First-principles data

clean Mo(110), MoCl5 adsorbed on a full inhibitor layer of 1-octanethiol (bound by OctSH → C8H17S* + ½ H2; 5.9 per nm²), less one molecule per cell,, 1.54 nm² cell by transition-state theory on r2SCAN+rVV10 (remark: not checked against measurements; each molecule is taken to wait as the bound ion; it binds more strongly between the inhibitors; the adsorbed precursor is ionized, so this holds only at about one per cell; the reference layer relaxed to a lower form; with estimated vibrations) → Arrhenius activation energy of molecular desorption at 400 °C 1.42 eV, log10(A_des / s⁻¹) for molecular desorption at 400 °C 16.8, common logarithm of k_des in s⁻¹ for the molecularly adsorbed species leaving intact at 250 °C 3.1, common logarithm of k_des in s⁻¹ for the molecularly adsorbed species leaving intact at 400 °C 6.2, common logarithm of k_des in s⁻¹ for the molecularly adsorbed species leaving intact at 550 °C 8.1
SnO2 (P42/mnm) with W on 2.08% of the Sn sites (5.7×10²⁰ cm⁻³), periodic array of neutral dopants, at the undoped r2SCAN lattice, no spin-orbit coupling by r²SCAN (remark: not checked against measurements) → calculated mean energy of the majority-spin W d level in the gap (above the valence band edge) 1.52 eV, calculated bottom of the majority-spin W d level in the gap (above the valence band edge) 1.52 eV, calculated top of the majority-spin W d level in the gap (above the valence band edge) 1.53 eV, filling of the majority-spin W d level in the gap 100 %, share on W of the majority-spin W d level in the gap 70 %
clean copper (111) versus OH-terminated amorphous HfO2 (6.7 OH/nm²), initial uptake of HfCl4 after the inhibitor iodoethane (100 Pa; a layer with a one-molecule gap in each cell wherever it stays), precursor at 10 Pa by transition-state theory on rev-vdW-DF2//r2SCAN+rVV10 (no better than guessing on published processes) (remark: this method missed its lab check on sticking probabilities; first steps on ideal surfaces, not a film's selectivity; one patch of a glass that a learned potential made; the limits are for a further step that takes 1 s or no time; this approach missed its lab check on selectivity; uptake on HfO2 may be too high) → lower bound on the uptake rate on Cu(111) relative to that on HfO2 at 150 °C, as log10 -8.8, lower bound on the uptake rate on Cu(111) relative to that on HfO2 at 250 °C, as log10 -10.2, lower bound on the uptake rate on Cu(111) relative to that on HfO2 at 350 °C, as log10 -11.1, log10(uptake rate on Cu(111) / uptake rate on HfO2) at 150 °C, upper limit 0.0, log10(uptake rate on Cu(111) / uptake rate on HfO2) at 250 °C, upper limit 0.0, log10(uptake rate on Cu(111) / uptake rate on HfO2) at 350 °C, upper limit -0.1
α-cristobalite SiO2(101) surface with 4.9 single silanol groups per nm², O atom (in C5H14InO; bonded to H, C and In; accepting an H bond from O, donating an H bond to O) of reacted InMe2(OiPr) (turned into C5H14InO (with H from the slab, on O)), coverage 0.61 per nm² by r2SCAN on r2SCAN+rVV10 geometries (remark: other products may be lower) → ground-state partial charge on O from Bader analysis -1.24 e, atoms-in-molecules (AIM) charge on O with the core vacancy present and its charge counted -0.76 e, number of electrons gained by the adsorbate on core-hole formation from Bader analysis, which overestimates the charge transfer 0.11
low-density non-crystalline InGaZnO4 (mass density 4.75 g/cm³), O atom (bonded to 2 In and 2 Zn; 3.93 Å from the defect) at interstitial H (charge +1; as a hydroxyl; nearest metals Zn at 2.5 Å, Ga at 2.6 Å, Zn at 2.6 Å, In at 2.6 Å and In at 2.8 Å) by HSE06 on r2SCAN geometries (remark: such values missed their lab check; a learned potential made the glass) → ¹⁷O quadrupolar coupling constant C_Q 3.18 MHz
TiSi2 (space group Fddd), randomly distributed substitutional P on Si sites, 11.9 per 100 lattice sites, or 18% of the Si sites, atoms at rest, averaged over directions by r2SCAN + Kubo-Greenwood on PBEsol geometries (remark: not checked against measurements; over 15% unsure, as the sampled cells differ; the extrapolation to zero broadening is over 20% unsure) → electrical resistivity in the T → 0 limit 16.3 μΩ·cm, concentration-normalised residual resistivity of the defects 1.4 μΩ cm per % of sites
CH3NH/RhAl(110) with mixed Al/Rh termination by optB88-vdW//rev-vdW-DF2 (remark: the same calculation in rev-vdW-DF2 missed its lab check) → formation energy relative to CH4(g), NH3(g) and H2(g) 0.34 eV
TiN(111) with a complete O monolayer at the would-be N positions and 1/3 ML of H bound to O, F atom (bonded to Mo; F-Mo 1.85 Å; one of 2 alike) of intact adsorbed MoF6, coverage 1.08 per nm² by r2SCAN+rVV10 (remark: an idealized termination; may be in another magnetic state; a bond of the surface opens) → height z (z = 0 at the top heavy atom of the adsorbate-free surface) 4.7 Å